Computed values

Task: estimate the PBE result for ZnLi [Pm-3m] (remark: doubtful: it includes the strain energy of another functional's geometry).
Answer: formation energy per atom -0.15 eV per atom

Task: estimate the revPBE+D3(BJ) result for Zn2GeP2Cl2 [C2].
Answer: formation energy per atom -0.28 eV per atom

Task: estimate the PET-OMat-S (machine-learned potential) result for ordered Sc0.75Al0.125In0.125N [P2/m].
Answer: formation energy per atom -1.55 eV per atom

Task: estimate the SCAN result for ordered Sr0.5Ca0.5TiO3 [Fm-3m].
Answer: formation energy per atom -3.51 eV per atom

Task: estimate the rSCAN result for SnSi2O6 [C2] (remark: doubtful: it includes the strain energy of another functional's geometry).
Answer: formation energy per atom -2.46 eV per atom

Task: estimate the r²SCAN result for Al2In4P3As3 [Cm].
Answer: formation energy per atom -0.45 eV per atom

In the lab, Ti2O3 (R-3c) shows a formation enthalpy of -1520.8 kJ/mol (298 K).
Q: What does PBEsol give for Th2S3-type Ti2O3?
A: The formation energy per atom is -3.06 eV per atom.

Q: What does SevenNet-0 (machine-learned potential) give for SnPb2S2Se [Cm]?
A: The formation energy per atom is -0.51 eV per atom.

Task: estimate the PBEsol result for ordered Mg0.5Cd0.5Sn0.5Ge0.5O3 [R3].
Answer: formation energy per atom -1.83 eV per atom

Task: estimate the r2SCAN+D3(BJ)-ATM result for Cu2SrS2 [I4/mmm].
Answer: formation energy per atom -1.13 eV per atom

Q: What does LDA give for an atomically thin sheet of tungstenite (WS2) [P63/mmc] (1L) (remark: doubtful: it includes the strain energy of another functional's geometry)?
A: The formation energy per atom is -0.98 eV per atom.

Q: What does PBEsol give for FeMnBa2O6 [P4/mmm]?
A: The formation energy per atom is -2.13 eV per atom.